Simulation summary

When the reaction O-H* + SiMe2(C2H4CF3)(NMe2) → O-SiMe2(C2H4CF3)* + HNMe2 (SiMe2(C2H4CF3)(NMe2) = (dimethylamino)dimethyl(3,3,3-trifluoropropyl)silane) on a-HfO<sub>2</sub> with a surface OH coverage of 6.7 per nm² (simulation cell cross-section 1.19 nm²) is calculated with ωB97M-V//r2SCAN+rVV10 (remark: not checked against measurements; one patch of a glass that a learned potential made), the reaction energy between isolated reactants and isolated products is -1.44 eV.